We ran G0W0@ωB97X-D3(BJ)//ωB97X-D3(BJ) on gaseous c-C5HF7 (name: 1,3,3,4,4,5,5-heptafluorocyclopentene) and found that its EB of occupied level 7 (numbered from the HOMO, degenerate levels grouped) is 16.1 eV, its EB of occupied level 8 (numbered from the HOMO, degenerate levels grouped) is 16.5 eV, its EB of occupied level 9 (numbered from the HOMO, degenerate levels grouped) is 17.0 eV, its EB of occupied level 10 (numbered from the HOMO, degenerate levels grouped) is 17.3 eV, its EB of occupied level 11 (numbered from the HOMO, degenerate levels grouped) is 17.9 eV and its EB of occupied level 12 (numbered from the HOMO, degenerate levels grouped) is 17.9 eV.
When gaseous BMeF (name: fluoro(methyl)boron) is calculated with G0W0@ωB97X-D3(BJ)//ωB97X-D3(BJ) (remark: not checked against measurements), the EB of occupied level 7 (numbered from the HOMO, degenerate levels grouped) is 17.1 eV, the EB of occupied level 8 (numbered from the HOMO, degenerate levels grouped) is 19.4 eV, the EB of occupied level 9 (numbered from the HOMO, degenerate levels grouped) is 23.5 eV and the EB of occupied level 10 (numbered from the HOMO, degenerate levels grouped) is 38.2 eV.
When gaseous Hf(MeCp) (name: (methylcyclopentadienyl)hafnium) is calculated with G0W0@ωB97X-D3(BJ)//ωB97X-D3(BJ) (remark: not checked against measurements), the EB of occupied level 7 (numbered from the HOMO, degenerate levels grouped) is 13.1 eV, the EB of occupied level 8 (numbered from the HOMO, degenerate levels grouped) is 13.4 eV, the EB of occupied level 9 (numbered from the HOMO, degenerate levels grouped) is 13.8 eV, the EB of occupied level 10 (numbered from the HOMO, degenerate levels grouped) is 14.8 eV, the EB of occupied level 11 (numbered from the HOMO, degenerate levels grouped) is 14.8 eV and the EB of occupied level 12 (numbered from the HOMO, degenerate levels grouped) is 17.0 eV.
When gaseous MoCl2Br (name: bromodichloromolybdenum) is calculated with G0W0@ωB97X-D3(BJ)//ωB97X-D3(BJ) (remark: not checked against measurements), the EB of occupied level 7 (numbered from the HOMO, degenerate levels grouped) is 12.9 eV, the EB of occupied level 8 (numbered from the HOMO, degenerate levels grouped) is 13.1 eV, the EB of occupied level 9 (numbered from the HOMO, degenerate levels grouped) is 13.2 eV, the EB of occupied level 10 (numbered from the HOMO, degenerate levels grouped) is 13.4 eV, the EB of occupied level 11 (numbered from the HOMO, degenerate levels grouped) is 13.5 eV and the EB of occupied level 12 (numbered from the HOMO, degenerate levels grouped) is 13.8 eV.
We ran G0W0@ωB97X-D3(BJ)//ωB97X-D3(BJ) on gaseous W(CO)4(py) (name: tetracarbonyl(pyridine)tungsten) (remark: not checked against measurements) and found that its EB of occupied level 7 (numbered from the HOMO, degenerate levels grouped) is 13.0 eV, its EB of occupied level 8 (numbered from the HOMO, degenerate levels grouped) is 13.5 eV, its EB of occupied level 9 (numbered from the HOMO, degenerate levels grouped) is 13.9 eV, its EB of occupied level 10 (numbered from the HOMO, degenerate levels grouped) is 14.2 eV, its EB of occupied level 11 (numbered from the HOMO, degenerate levels grouped) is 14.3 eV and its EB of occupied level 12 (numbered from the HOMO, degenerate levels grouped) is 14.9 eV.
We ran G0W0@ωB97X-D3(BJ)//ωB97X-D3(BJ) on gaseous Ni(MeCp)H (name: hydrido(methylcyclopentadienyl)nickel) (remark: not checked against measurements) and found that its EB of occupied level 7 (numbered from the HOMO, degenerate levels grouped) is 10.0 eV, its EB of occupied level 8 (numbered from the HOMO, degenerate levels grouped) is 10.8 eV, its EB of occupied level 9 (numbered from the HOMO, degenerate levels grouped) is 11.1 eV, its EB of occupied level 10 (numbered from the HOMO, degenerate levels grouped) is 11.7 eV, its EB of occupied level 11 (numbered from the HOMO, degenerate levels grouped) is 12.6 eV and its EB of occupied level 12 (numbered from the HOMO, degenerate levels grouped) is 12.6 eV.
We ran G0W0@ωB97X-D3(BJ)//ωB97X-D3(BJ) on gaseous IrF2 (name: iridium difluoride) (remark: not checked against measurements) and found that its EB of occupied level 7 (numbered from the HOMO, degenerate levels grouped) is 15.4 eV, its EB of occupied level 8 (numbered from the HOMO, degenerate levels grouped) is 16.6 eV, its EB of occupied level 9 (numbered from the HOMO, degenerate levels grouped) is 17.5 eV, its EB of occupied level 10 (numbered from the HOMO, degenerate levels grouped) is 18.1 eV, its EB of occupied level 11 (numbered from the HOMO, degenerate levels grouped) is 36.2 eV and its EB of occupied level 12 (numbered from the HOMO, degenerate levels grouped) is 36.9 eV.
When gaseous Ru(acac) (name: (acetylacetonato)ruthenium) is calculated with G0W0@ωB97X-D3(BJ)//ωB97X-D3(BJ) (remark: not checked against measurements; a ground state's spin is unsure), the EB of occupied level 7 (numbered from the HOMO, degenerate levels grouped) is 10.9 eV, the EB of occupied level 8 (numbered from the HOMO, degenerate levels grouped) is 12.5 eV, the EB of occupied level 9 (numbered from the HOMO, degenerate levels grouped) is 13.0 eV, the EB of occupied level 10 (numbered from the HOMO, degenerate levels grouped) is 13.6 eV, the EB of occupied level 11 (numbered from the HOMO, degenerate levels grouped) is 13.7 eV and the EB of occupied level 12 (numbered from the HOMO, degenerate levels grouped) is 14.2 eV.
When gaseous BHMe2 (name: dimethylborane) is calculated with G0W0@ωB97X-D3(BJ)//ωB97X-D3(BJ) (remark: not checked against measurements), the EB of occupied level 7 (numbered from the HOMO, degenerate levels grouped) is 22.3 eV and the EB of occupied level 8 (numbered from the HOMO, degenerate levels grouped) is 23.2 eV.
We ran G0W0@ωB97X-D3(BJ)//ωB97X-D3(BJ) on gaseous RuH(CO)3 (name: tricarbonylhydridoruthenium) (remark: not checked against measurements) and found that its EB of occupied level 7 (numbered from the HOMO, degenerate levels grouped) is 10.5 eV, its EB of occupied level 8 (numbered from the HOMO, degenerate levels grouped) is 14.5 eV, its EB of occupied level 9 (numbered from the HOMO, degenerate levels grouped) is 15.6 eV, its EB of occupied level 10 (numbered from the HOMO, degenerate levels grouped) is 15.7 eV, its EB of occupied level 11 (numbered from the HOMO, degenerate levels grouped) is 16.2 eV and its EB of occupied level 12 (numbered from the HOMO, degenerate levels grouped) is 16.5 eV.
We ran G0W0@ωB97X-D3(BJ)//ωB97X-D3(BJ) on gaseous RuMeCl3 (name: trichloro(methyl)ruthenium) (remark: not checked against measurements; a ground state's spin is unsure) and found that its EB of occupied level 7 (numbered from the HOMO, degenerate levels grouped) is 13.9 eV, its EB of occupied level 8 (numbered from the HOMO, degenerate levels grouped) is 15.5 eV, its EB of occupied level 9 (numbered from the HOMO, degenerate levels grouped) is 23.1 eV and its EB of occupied level 10 (numbered from the HOMO, degenerate levels grouped) is 25.0 eV.
When gaseous C(OH)2 (name: dihydroxocarbon) is calculated with G0W0@ωB97X-D3(BJ)//ωB97X-D3(BJ) (remark: not checked against measurements), the EB of occupied level 7 (numbered from the HOMO, degenerate levels grouped) is 22.7 eV, the EB of occupied level 8 (numbered from the HOMO, degenerate levels grouped) is 33.0 eV and the EB of occupied level 9 (numbered from the HOMO, degenerate levels grouped) is 35.0 eV.